When a Sn$_{\mathrm{In}}$-v$_{\mathrm{Zn}}$ pair in IGZO (P2/m, #10) (cation-ordered structure, In site coordinated by 6 O, average distance 2.19 Å, total magnetic moment 1 μB for q = 0 and 0 μB for q = -1) is calculated with DD-r2SCAN (remark: one charge is never the lowest (negative U); such values missed their lab check), the classical (Franck-Condon) emission energy for radiative electron capture at charge 0 is 1.00 eV, the vertical photoionisation energy for electron release from charge state -1 is 3.69 eV, the classical (Franck-Condon) emission energy for radiative hole capture at charge -1 is 0.40 eV and the optical ionization energy (vertical) for hole detrapping from charge 0 is 3.09 eV.

When a Ti$_{\mathrm{Hf}}$-Li$_{\mathrm{i}}$ pair in monoclinic hafnium oxide (P2$_{1}$/c, #14) (charge +1, atom: Ti with 7 O at 1.91 to 2.49 Å and 1 Li at 2.37 Å, part of the defect) is calculated with r2SCAN ΔSCF (remark: such values missed their lab check, which had only other elements), the Ti 2p XPS chemical shift vs. Ti on the Hf site (q = 0) is 0.24 eV, the initial-state contribution to the Ti 2p core-level shift relative to substitutional Ti on the Hf site in charge state 0 is 0.24 eV and the final-state screening term in ΔE$_{B}$(Ti 2p) relative to Ti_Hf(q = 0) is 0.00 eV.

When Ta$_{\mathrm{Al}}$ in α-alumina (neutral charge state, spin moment 2 μ$_{B}$, defect density 1×10²⁰ cm⁻³, orientationally averaged) is calculated with HSE06 (partly with r2SCAN force constants) + T-matrix and Boltzmann transport (remark: the same calculation in r2SCAN missed its lab check; leaves out scattering by the defect's spin or reorientation; may not be converged in the phonon mesh; the force constants are rough), the phonon thermal conductivity at 300 K with mean free paths limited to 20 nm by boundary scattering is 10.2 W/(m·K), the phonon thermal conductivity at 300 K with mean free paths limited to 100 nm by boundary scattering is 14.7 W/(m·K) and the phonon thermal conductivity at 300 K with mean free paths limited to 1000 nm by boundary scattering is 19.8 W/(m·K).

We ran r2SCAN + transition-state theory with a kT/h prefactor on a Si dangling bond (backed by three Si, a centre of the Pb family) near the interface of SiO2 on Si0.75Ge0.25(110) strained to Si (0.7 Å into the Si0.75Ge0.25 from interface 2, total charge 0, reaction: Si-H + HF → Si-F + H2) (remark: one path at one site in one model; an end point may not be fully relaxed; the products have a lower arrangement; not checked against measurements) and found that its log10 k$_{r}$ (s⁻¹, ZPE-corrected, T = 125 °C) is -1.8 and its log10 k$_{r}$ (s⁻¹, ZPE-corrected, T = 400 °C) is 4.5.

When the band of the O-H stretch of OH bonded to Si (one mode per cell) at the reacting site after the step Ru(chd)(CO)3 → Ru(chd)(CO)2* + CO (chd = 1,3-cyclohexadiene) on α-cristobalite SiO$_{2}$(101) with a single-silanol density of 4.9 nm⁻² (1.6 nm² per periodic cell) is calculated with r2SCAN+rVV10 (remark: the product may have lower forms), the d$_{avg}$ of the bonds involved in the stretching mode is 0.962 angstrom and the bond-projected interatomic force constant in Cartesian coordinates is 49.8 eV/Å².

We ran harmonic transition-state theory on optB88-vdW//rev-vdW-DF2 on the reaction Ti(N(CH3)2)2(NH3)(Cp)* → Ti(HN(CH3)2)(N(CH3)2)(NH2)(Cp)* on N/Ti-terminated TiN(100) (remark: the same calculation in rev-vdW-DF2 missed its lab check on barriers; only an estimate, as no saddle converged; further bonds break past the saddle) and found that its log10 of the forward rate constant in s⁻¹ at 200 °C is 0.7, its log10 of the forward rate constant in s⁻¹ at 300 °C is 2.8, its log10 of the forward rate constant in s⁻¹ at 400 °C is 4.2 and its log10 of the reverse rate coefficient in s⁻¹ at 300 °C is 2.1.

We ran optB88-vdW//rev-vdW-DF2 on the reaction 5/2 [Al(N(CH3)2)3]2(g) + ZrCpCl3(g) → ZrAl3(s) + AlCp(g) + AlCl3(g) + 15 CH3NCH2(g) + 15/2 H2(g) (remark: this method missed its lab check, putting depositions too far uphill) and found that its E$_{elec}$(products) − E$_{elec}$(reactants) is 28.86 eV, its free energy change of the reaction at 200 °C, 1 bar of each gas is 10.34 eV, its free energy change of the reaction at 300 °C, 1 bar of each gas is 7.09 eV and its free energy change of the reaction at 400 °C, 1 bar of each gas is 3.83 eV.

We ran HSE06 (partly with r2SCAN force constants) + T-matrix and Boltzmann transport on Fe$_{\mathrm{Zr}}$ in monoclinic zirconia (1 × 10^20 defects per cm^3, each with charge -1 and 5 unpaired electrons, no scattering by free carriers, mean over crystal directions) (remark: the same calculation in r2SCAN missed its lab check on dopants that give free carriers; the defect's scattering is probably a little low; leaves out scattering by the defect's spin or reorientation; the host's anharmonic force constants fit less well than usual) and found that its phonon thermal conductivity at 300 K with defect-induced force-constant changes but no mass difference is 8.83 W/(m·K).

When an O atom (bonded to 2 Ga and 1 Zn; 2.56 Å from the defect) at an O vacancy (charge +2; the missing O was bonded to 2 Ga and 1 Zn; nearest metals Zn at 1.7 Å, Ga at 2.2 Å, Ga at 2.6 Å, Ga at 3.1 Å and Zn at 3.1 Å) in amorphous GaZnO_x (Ga/Zn = 2/1) is calculated with DFT (r2SCAN) (remark: such values missed their lab check; a learned potential made the glass; includes a lasting rearrangement of the glass), the ¹⁷O quadrupole coupling constant (C_Q) is 5.82 MHz and the quadrupolar asymmetry parameter η$_{Q}$ is 0.55.

We ran rev-vdW-DF2 on Ru(CO)$_{4}$ adsorbed on Ru(0001) already carrying 7.9 NH adsorbates per square nanometre (slab cell with a surface area of 1.02 nm²) (remark: a ligand is bound by another atom than usual; the layer rearranges into a higher form than its reference, and a lower one may exist) and found that its nearest-neighbour distance from adsorbate Ru to surface Ru is 2.71 angstrom, its shortest adsorbate-to-substrate C–Ru bond distance is 2.04 angstrom, its shortest adsorbate-to-substrate O–Ru bond distance is 2.21 angstrom, its longest intra-adsorbate Ru-C bond length is 1.96 angstrom, its longest intra-adsorbate C-O bond length is 1.26 angstrom and its adsorbate Ru–O bond length is 2.24 angstrom.

When the [NbO(C$_{2}$H$_{3}$O$_{2}$)(C$_{2}$H$_{4}$O$_{2}$)(OH)$_{2}$(H$_{2}$O)] species in an aqueous medium (distorted octahedral, singlet, ligand bound by 2 carboxyl O, protonated at carboxyl O; ligand, in any protonation state: acetate) is calculated with B3LYP-D4/C-PCM with no outer waters, the shortest niobium–carboxyl oxygen bond length is 2.109 angstrom, the greatest interatomic distance between niobium and a carboxyl oxygen bonded to it is 2.359 angstrom, the niobium–oxo bond distance is 1.726 angstrom, the shortest Nb–O(hydroxo) bond distance is 1.934 angstrom, the longest Nb–OH bond length is 1.944 angstrom and the Nb–O(H2O) bond length is 2.272 angstrom.

When a Ga$_{\mathrm{Al}}$-Ge$_{\mathrm{Al}}$ pair in wurtzite aluminum nitride (charge state 0, total spin 1/2, point group approx. Cs) is calculated with r2SCAN on HSE06 geometries (remark: this charge is never the stable one), the integrated spin density summed over all Al sites is 0.17 electrons, the integrated spin density summed over all Ga sites is 0.00 electrons, the integrated spin density summed over all Ge sites is 0.27 electrons and the integrated spin density summed over all N sites is 0.56 electrons.

We ran HSE06 ΔSCF on r2SCAN geometries on a Ga atom (with a share of the trapped electrons; neighbours O at 1.87, 1.89 and 1.90 Å; nearest metal Ga at 2.59 Å; 1.54 Å from the defect) at an O vacancy (charge 0; the missing O was bonded to 2 Ga and 1 Zn; nearest metals Ga at 1.5 Å, Ga at 1.6 Å, Zn at 2.2 Å, Zn at 3.6 Å and Zn at 3.6 Å) in amorphous In-Ga-Zn oxide (In:Ga:Zn = 1:4:1) (remark: not checked against measurements; a learned potential made the glass) and found that its ΔBE(Ga 2p) relative to the Ga mean in the defect-free film is -0.33 eV.

We ran rev-vdW-DF2 on cyclo[C(CH$_{3}$)CH(SiI$_{2}$)CHCHCH]* → cyclo[C(CH$_{3}$)CH(SiI)CHCHCH]* + I* on the Sc/Si-terminated ScSi(010) surface (axes c < a < b) and found that its d$_{TS}$(Si-I), breaking bond is 3.43 angstrom, its ν‡ (magnitude of the imaginary frequency, fixed slab) is 38 cm-1, its q$_{ads}$(TS), net Bader charge is -1.62 e and its zero-point energy contribution to the forward activation barrier is -0.02 eV.

When an O atom (bonded to 4 In; 3.50 Å from the defect) at interstitial H (charge +1; as a hydroxyl; nearest metals In at 2.7 Å, In at 2.7 Å, In at 2.7 Å, In at 3.2 Å and In at 3.8 Å) in amorphous In2O3 is calculated with HSE06 on r2SCAN geometries (remark: such values missed their lab check; a learned potential made the glass; the structure isn't a minimum in HSE06), the ¹⁷O quadrupole coupling constant (C_Q) is 2.46 MHz.

We ran HSE06 at r2SCAN's lattice on Mg$_{\mathrm{Si}}$ in 4H-silicon carbide (4H polytype, charge 0, C3v symmetry, local vibrational mode: the 3rd highest of 3, mostly of atoms other than the defect's Mg, degenerate, in a phonon gap) (remark: its lab check passed, but had no case like this) and found that its harmonic mode frequency ω (96-site supercell, Brillouin zone sampled at one point) is 638 cm-1.

When an O atom (bonded to 3 Ga; 3.70 Å from the defect) (the higher in coupling of 2 such) at an O vacancy holding one H (charge -1; as H on metal; the missing O was bonded to 4 Ga; nearest metals Ga at 1.4 Å, Ga at 1.8 Å, Ga at 2.3 Å, Ga at 2.5 Å and Ga at 3.3 Å) in amorphous In-Ga oxide (In:Ga = 1:5) is calculated with LAK on r2SCAN geometries (remark: such values missed their lab check; a learned potential made the glass; it may ionize in a larger cell; metals trap two of the electrons, and in HSE06 such forms are almost never as stable as charge +1), the ¹⁷O quadrupole coupling constant (C_Q) is 5.38 MHz.

We ran rev-vdW-DF2 on the surface reaction CH$_{3}$CH(CH$_{3}$)OH(ads) → CH$_{3}$C(CH$_{3}$)OH(ads) + H(ads) on Cp-covered Mo(110) (2.3 Cp nm⁻²) (slab cell with a surface area of 1.75 nm²) and found that its d$_{TS}$(C-H), breaking bond is 1.58 angstrom, its ν‡ (magnitude of the imaginary frequency, fixed slab) is 901 cm-1, its q$_{ads}$(TS), net Bader charge is -0.44 e and its zero-point energy contribution to the forward activation barrier is -0.19 eV.

We ran hybrid DFT (HSE06) on a Mn$_{\mathrm{Ga}}$-O$_{\mathrm{N}}$ pair in wurtzite gallium nitride (charge 0, spin 5/2, about Cs symmetry, nucleus: Mn with 3 N at 2.05 Å and 1 O at 2.16 Å, part of the defect and with the most spin) (remark: not checked against measurements) and found that its e²Qq/h (⁵⁵Mn) is 55.2 MHz and its electric field gradient asymmetry parameter is 0.05.

When a Sn$_{\mathrm{Ga}}$-v$_{\mathrm{O}}$ pair in monoclinic gallium oxide (Ga site: 4-fold O coordination, mean distance 1.84 Å, O site: 3-fold Ga coordination, mean distance 1.91 Å, net moment 1 μB (q = +2) and 0 μB (q = +1), metastable geometry for q = +2) is calculated with HISS (remark: one charge is never the lowest (negative U); the pair isn't bound at some charges; such barriers missed their lab check, and real ones can be far lower), the electron capture barrier E$_{b}$ (classical, CCD, initial charge state q = +2) is 1.26 eV and the Marcus barrier for electron capture in charge state +2 is 1.36 eV.

When a Ga atom (bonded to 6 O; 3.74 Å from the defect) at an O vacancy holding two H (charge +2; as one H on metal and a hydroxyl; the missing O was bonded to 2 In and 2 Ga; nearest metals Ga at 1.9 Å, In at 2.2 Å, In at 2.3 Å, Ga at 3.3 Å and Ga at 3.5 Å) in amorphous InGaO_x (In/Ga = 2/1) is calculated with LAK on r2SCAN geometries (remark: such values missed their lab check; a learned potential made the glass), the C_Q(⁷¹Ga) is -20.5 MHz.

When the gas-phase reaction MoCp2 + Si(OOH)(OSiH3)3 → MoH(OOSi(OSiH3)3)Cp2 (second reactant: a molecular model of a hydroperoxide; surface modeled: silica) is calculated with ωB97X-D3(BJ), the entropy of activation at 298 K with respect to the free reactants (singlet channel, 1 bar standard state) is -234.1 J/(mol K) and the zero-point energy of the singlet transition state relative to the separated reactants is -0.9 kJ mol⁻¹.

When Zr substituting for Si at the coincidence interface of Si-terminated CoSi2(111) with Ta-terminated WC-type TaN(0001) (one solute atom per 0.86 nm², matched at 7:12 surface cells, rotated by 10.9°, TaN strained by -2.2% and -2.2%) is calculated with DFT (r2SCAN) (remark: this method missed its lab check; an idealized interface, with no sites tried inside the TaN; the conductor would break within itself first), the Rice-Wang strengthening energy per solute atom (positive = strengthening, negative = embrittling), solute remaining on the CoSi$_{2}$ surface is 0.29 eV and the ΔW$_{sep}$/A, solute on the CoSi$_{2}$ fracture surface is 0.05 J/m2.

When the aqueous-phase water attack that cleaves the Si-O bond of a low-k carbon-doped oxide model (the Si(CH$_{3}$)(OH)$_{2}$-OSiH$_{3}$ cluster) (neat H₂O, associative path, 4 added explicit H₂O) is calculated with r2SCAN-D4/SMD//B3LYP-D4 (remark: this method missed its lab check), the activation free energy at 25 °C (largest rise from the reactants or any earlier minimum) is 87.6 kJ mol⁻¹ and the log10 of the pseudo-first-order Eyring rate constant per bond in s⁻¹ at 25 °C in pure water is -2.6.

We ran r2SCAN+rVV10 with HSE06 band edges on S$_{\mathrm{As}}$ in ordered AlSb$_{0.5}$As$_{0.5}$ (P-4m2, #115) (ordered structure, atoms exchanged with the bulk elements) (remark: not checked against measurements) and found that its defect formation energy with E$_{F}$ halfway between the VBM and CBM is -0.36 eV and its stable charge state q at midgap E$_{F}$ is 1 e.

When a B$_{\mathrm{Ga}}$-Ga$_{\mathrm{As}}$ pair in cubic gallium arsenide (charge +1, spin 1/2, about Cs symmetry, nucleus: Ga with 4 As at 2.45 to 2.48 Å, 6.08 Å from the atom with the most spin, mean of 2 alike) is calculated with r2SCAN on HSE06 geometries (remark: probably depends on the cell's size), the Voronoi spin population of the atom is 0.014 electrons.

We ran hybrid DFT (HSE06) on a regular As-As bond near the interface of Al2O3 on As-terminated In0.5Ga0.5As(001) (1.2 Å into the In0.5Ga0.5As from interface 2, the lower As-terminated (001) face of In0.5Ga0.5As against Al2O3) (remark: one site in one model; shallow levels aren't counted; a lower state of another sort isn't counted) and found that its defect charge q stable over the whole In$_{0.5}$Ga$_{0.5}$As bandgap is 0.00 e.

When v$_{\mathrm{Si}}$ in sinoite (disilicon dinitride oxide) (charge-state-specific ground-state geometry) is calculated with DD-r2SCAN (remark: a doubtful state; the supercell may bias an open shell's anisotropy; not checked against measurements), the change in formation energy per unit tensile biaxial strain in the (001) plane for charge state +1 with the Fermi level at the valence band maximum is 384 meV/% and the dE_f/dε (uniaxial stress ∥ [100], tensile ε > 0, q = +1, E$_{F}$ = E$_{VBM}$) is 36 meV/%.

When the reaction Si-C + HBr → Si-Br + H-C of one molecule with one Si-C bond in H-containing amorphous SiOCN (11 at.% H, simulated as Si$_{40}$O$_{40}$N$_{18}$C$_{10}$H$_{14}$) (average of 3 typical bonds) is calculated with r2SCAN on r2SCAN+rVV10 geometries (remark: barely checked against measurements; the glass is a bond-switching model; probably about 0.2 eV too low, to judge by coupled cluster on molecules; many such bonds gave no path; at some sites a higher saddle may lie on the way), the E$_{TS}$ (vs. free gas + empty glass) is 2.19 eV and the ΔE‡ relative to the molecule's lowest minimum beside the bond is 2.45 eV.

We ran G0W0@ωB97X-D3(BJ)//ωB97X-D3(BJ) on gaseous InMe2(SH) (name: dimethyl(sulfanyl)indium) (remark: not checked against measurements) and found that its E$_{B}$ of occupied level 8 (numbered from the HOMO, degenerate levels grouped) is 21.8 eV, its E$_{B}$ of occupied level 9 (numbered from the HOMO, degenerate levels grouped) is 24.3 eV and its E$_{B}$ of occupied level 10 (numbered from the HOMO, degenerate levels grouped) is 24.4 eV.

When the reaction 1/2 Br2(g) → Br(surface) on Br adsorbed on clean InP(110), coverage 4.1 nm⁻² (1.47 nm² slab cell) is calculated with RPA@PBEsol//r2SCAN+rVV10 (remark: r2SCAN+rVV10 missed its lab check on metals; a rebuilt layer, which a real surface needn't reach), the cumulative average reaction energy up to this coverage, starting from zero is -1.62 eV.

We ran RPBE on a single Ru adatom on Co(0001) with a quarter monolayer of I (remark: the added element's arrangement is assumed) and found that its nearest-neighbour distance to Co at the preferred adsorption site is 2.36 angstrom, its vertical distance above the outermost atom of the clean surface, at the minimum-energy site is -0.36 angstrom, its q$_{Bader}$ at the most stable adsorption site is 0.04 e and its absolute Hirshfeld spin moment of the adatom at its most stable site is 1.62 Bohr magnetons.